Simulation summary

Crystal	Symmetry	Case	Theory	Remark	Substitution energy [eV]
SnSi3	R3m	Sb substituting for Si (next to 3 Si and 1 Sn), 1 in 21	RPBE	doubtful: it includes the strain energy of another functional's geometry	0.48
ordered W0.75Mo0.25Si2	Cmmm	silicon-site aluminum (Al_Si) (next to 1 Mo, 5 Si and 4 W), 1 in 24	PET-OMat-S (machine-learned potential)	-	0.13
Ga2AsSb	Pmm2	Ge substituting for As (site 1 of 2), 1 in 6	PBEsol	doubtful: it includes the strain energy of another functional's geometry	0.74
4H-Ge	P6_3/mmc	substitutional antimony (Sb_Ge) (site 1 of 2), 1 in 32	PET-OMAD-S (machine-learned potential)	-	0.63
ordered Na1.5Li1.5Bi	P-6m2	bismuth-site antimony (Sb_Bi) (next to 2 Li and 9 Na), 1 in 6	PET-OMat-S+D3(BJ) (machine-learned potential)	-	-0.37
ordered In0.25Ga0.75Se	P3m1	indium-site aluminum (Al_In), 1 in 4	MACE-MPA-0+D3(BJ) (machine-learned potential)	-	-0.55
Al3GaInAs5	R3m	aluminum-site silicon (Si_Al) (site 3 of 3), 1 in 12	PBE	-	1.69
ordered Ge0.8Si0.2	R-3m	silicon-site phosphorus (P_Si), 1 in 14	WC	doubtful: it includes the strain energy of another functional's geometry	0.39
Al2AsP	P3m1	Cd substituting for Al (site 5 of 6), 1 in 18	PBE+D3(BJ)	doubtful: it includes the strain energy of another functional's geometry	1.69
SnGe2SeTe2	P3m1	germanium-site antimony (Sb_Ge) (3-fold site), 1 in 8	r2SCAN	doubtful	0.69
Chevrel-phase Mo6LaS8	-	sulfur-site chlorine (Cl_S) (4-fold site), 1 in 16	r2SCAN	-	0.08
Ga3AlAs4	Amm2	Ge substituting for Al, 1 in 4	MACE-MPA-0 (machine-learned potential)	-	1.27
PdPtSi2	Pmn2_1	palladium-site gold (Au_Pd), 1 in 8	SevenNet-l3i5 (machine-learned potential)	-	1.46
CuAu-type PtNi	-	platinum-site gold (Au_Pt), 1 in 16	r2SCAN	doubtful: it includes the strain energy of another functional's geometry	0.62
Ni2CoSi6	P-3m1	nickel-site zinc (Zn_Ni), 1 in 8	PET-OMat-S (machine-learned potential)	-	2.88
Na3As-type Rb3Sb	-	antimony-site tin (Sn_Sb), 1 in 6	AM05	doubtful: it includes the strain energy of another functional's geometry	1.63
ordered Mg0.5Zn0.5O	Pm	magnesium-site antimony (Sb_Mg) (site 3 of 3), 1 in 6	PBE	doubtful: it includes the strain energy of another functional's geometry	5.41
ordered Zr0.75Ti0.25O2	Fmm2	oxygen-site chlorine (Cl_O) (3-fold site), 1 in 16	r2SCAN	-	4.22
TaWS3Se	P3m1	Te substituting for Se (next to 3 W), 1 in 6	rev-vdW-DF2	-	0.83
Ga3PAs2	P3m1	phosphorus-site carbon (C_P), under +0.5% of biaxial strain in the (0001) plane ({111} on the underlying cubic axes), 1 in 4	r2SCAN	doubtful: it includes the strain energy of another functional's geometry	3.48
ordered Ge1.5Si1.5N4	R3	nitrogen-site oxygen (O_N) (next to 3 Si), 1 in 16	r2SCAN	-	0.86
WNbS3Te	P3m1	tellurium-site bismuth (Bi_Te), under +0.8% of biaxial strain in the (0001) plane (on the ordered crystal's own axes), 1 in 4	rev-vdW-DF2	-	1.30
ZrSnS2Se2	P3m1	N substituting for S (next to 3 Sn), 1 in 8	PBE+D3(BJ)	-	3.00
Hf3Nb2C5	C2/m	B substituting for C (site 3 of 3), 1 in 15	SevenNet-l3i5 (machine-learned potential)	-	0.53
MoNbS2Se2	P3m1	selenium-site antimony (Sb_Se) (next to 3 Mo), 1 in 8	PET-OMat-S (machine-learned potential)	doubtful: it includes the strain energy of another functional's geometry	1.39
Ti2ZrN3	C2/m	titanium-site hafnium (Hf_Ti), 1 in 10	PET-OMAD-S (machine-learned potential)	-	-0.03
ordered GaTe0.25Se0.75	P3m1	gallium-site zinc (Zn_Ga) (site 2 of 4), 1 in 16	PET-OMat-S+D3(BJ) (machine-learned potential)	-	0.46
CdHg4Se4Te	Imm2	Tl substituting for Hg (site 4 of 4), 1 in 12	PBE	-	0.20
Cd3HgS2Se2	Pmm2	P substituting for Se (next to 2 Cd and 2 Hg), 1 in 8	PBE	doubtful	1.65
Al4InAs4Sb	Imm2	aluminum-site zinc (Zn_Al) (site 2 of 4), 1 in 12	PBE	doubtful: it includes the strain energy of another functional's geometry	0.80
AlInSc2O6	R3	aluminum-site titanium (Ti_Al), 1 in 4	PBE	doubtful: it includes the strain energy of another functional's geometry	0.59
ordered Mg0.4Cd0.6Te	Cm	magnesium-site lithium (Li_Mg) (site 2 of 2), 1 in 6	PBEsol	-	0.91